DFT results

tetragonal (P42/nmc) HfO2 with N on 3.12% of the anion sites and H on 3.12% of the anion sites, stress-free, Hf32O60N2H2 cell
functional: DFT (LDA)
remark: the same calculation in r2SCAN+rVV10 missed its lab check
energy relative to the polar o-phase (Pca2_1): 59.5 meV per formula unit

P21/c ZrO2 co-doped with 3.12% Y and 3.12% Gd on the cation sublattice, charge-compensated by vacancies on 1.56% of O sites, stress-free, one quasi-random Zr30YGdO63 cell
functional: r²SCAN+rVV10
remark: not checked against measurements
energy relative to the polar o-phase (Pca2_1): -22.4 meV per formula unit

tetragonal polymorph of HfO2 (P42/nmc) with 3.12% of its cation sites taken by La and 3.12% by V, stress-free, one quasi-random Hf30LaVO64 cell
functional: HSE06 on r²SCAN+rVV10 geometries
remark: the same calculation in r2SCAN+rVV10 missed its lab check; the tetragonal cell is distorted, and is tetragonal only on average
energy relative to the polar o-phase (Pca2_1): 18.8 meV per formula unit

antipolar orthorhombic (Pbca) HfO2 with S on 6.25% of the anion sites, stress-free, Hf32O60S4 cell
functional: HSE06 on r²SCAN+rVV10 geometries
remark: not checked against measurements
energy relative to the polar o-phase (Pca2_1): -29.5 meV per formula unit

ZrO2 in the tetragonal P42/nmc structure with 3.12% N and 3.12% Cl on the anion sublattice, stress-free, Zr32O60N2Cl2 cell
functional: DFT (r2SCAN)
remark: the same calculation in r2SCAN+rVV10 missed its lab check; the tetragonal cell is distorted, and is tetragonal only on average
energy relative to the polar o-phase (Pca2_1): 25.8 meV per formula unit

antipolar orthorhombic (Pbca) Hf0.5Zr0.5O2 with Y on 3.12% of the cation sites and P on 3.12% of the cation sites, stress-free, one quasi-random Hf15Zr15YPO64 cell
functional: DFT (PBEsol)
remark: not checked against measurements
energy relative to the polar o-phase (Pca2_1): 1.3 meV per formula unit

antipolar Pbca ZrO2 with a cation-site Mg fraction of 3.12% and O-site vacancy fractions of 1.56% compensating plus 3.12% uncompensated, stress-free, one quasi-random Zr31MgO61 cell
functional: HSE06 on r²SCAN+rVV10 geometries
remark: not checked against measurements
energy relative to the polar o-phase (Pca2_1): -3.9 meV per formula unit

antipolar orthorhombic (Pbca) Hf0.5Zr0.5O2 co-doped with 3.12 cat.% Ge and 3.12 cat.% Ti, stress-free, one quasi-random Hf15Zr15GeTiO64 cell
functional: DFT (r2SCAN)
remark: not checked against measurements
energy relative to the polar o-phase (Pca2_1): 2.9 meV per formula unit

Sc/Mo co-substituted ZrO2 (monoclinic, P21/c) with cation fractions of 12.5% and 6.25%, respectively, stress-free, one quasi-random Zr26Sc4Mo2O64 cell
functional: r²SCAN+rVV10
remark: not checked against measurements
energy relative to the polar o-phase (Pca2_1): -37.0 meV per formula unit

non-polar orthorhombic (Pbcn) Hf0.75Zr0.25O2 with Ge on 6.25% of the cation sites, stress-free, one quasi-random Hf23Zr7Ge2O64 cell
functional: DFT (PBEsol)
remark: not checked against measurements
energy relative to the polar o-phase (Pca2_1): 36.5 meV per formula unit